Task: estimate the DD-RSH-CAM result for Nb on Si's site in alpha-Si3N4 [P31c] (site 6c at 0.08 0.51 0).
Answer: zero phonon line (electron capture at charge +1) 4.01 eV, relaxation energy (electron capture at charge +1) 0.71 eV, mean phonon energy (electron capture at charge +1) 116 meV, lower bound on the Huang Rhys factor (electron capture at charge +1) 6.1, classical barrier to nonradiative capture (electron capture at charge +1) 3.81 eV and emission peak if radiative (electron capture at charge +1) 3.30 eV

Task: estimate the DFT-HSE06 result for a silicon antisite on the hafnium site next to hydrogen at an interstitial site in zircon-type HfSiO$_{4}$ (remark: some electrons of Si_Hf–H_i(-3) may be the host's own).
Answer: binding energy (positive if they attract) (Fermi level at the conduction band's bottom) -0.16 eV

Q: What does DFT-HSE06 give for the (11-1) surface of zinc manganese oxide (Zn$_{3}$Mn$_{3}$O$_{8}$) [C2/m] (Mn$_{2}$O$_{4}$-terminated, with Zn beneath, from the bulk band edges)?
A: The ionization energy is 6.98 eV.

Task: estimate the r2SCAN with HSE06 band edges result for Co on La's site in tetragonal LaOF [P4/nmm] (in the growth that favours it most).
Answer: formation energy with Fermi level in mid gap 1.14 eV

Task: estimate the DFT-HSE06 result for tin oxide (SnO) [P4/nmm].
Answer: calculated layer band gap 3.99 eV

Task: estimate the DFT-r2SCAN result for the (001) surface of barium strontium copper oxide (BaSrCu$_{2}$O$_{4}$) [Amm2] (O-terminated, with Ba beneath, from the bulk band edges).
Answer: ionization energy 2.29 eV

Task: estimate the DFT-r2SCAN result for the (10-10) surface of ordered Mg$_{0.5}$Zn$_{0.5}$O [P3m1] (ZnO-terminated, with MgO beneath, from the bulk band edges).
Answer: electron affinity 4.25 eV

Task: estimate the DFT-HSE06 result for a disordered solid solution of ZnTeSe (Se content 24.4%) [F-43m].
Answer: calculated band gap 2.16 eV

Q: What does DFT-r2SCAN give for a neutral barium monovacancy in barium lutetium oxide (Ba$_{3}$Lu$_{2}$O$_{6}$) [I4/mmm] (4e site (0, 0, 0.18), under Ba-rich conditions)?
A: The unrelaxed formation energy is 9.33 eV.

Task: estimate the DFT-r2SCAN result for the (100) surface of InBF4 [Pnma] (ending in F (out of BF) over B (out of BF) and 2 F, from the bulk band edges).
Answer: ionization energy 7.76 eV

Task: estimate the DFT-r2SCAN result for the (001) surface of IrSbS [Pca2$_{1}$] (Sb-terminated, with Ir beneath, from the bulk band edges).
Answer: ionization energy 5.67 eV

Task: estimate the DFT-HSE06 result for the (10-11) surface of FeCrO3 [R-3] (ending in O over Fe, from the bulk band edges).
Answer: ionization energy 6.99 eV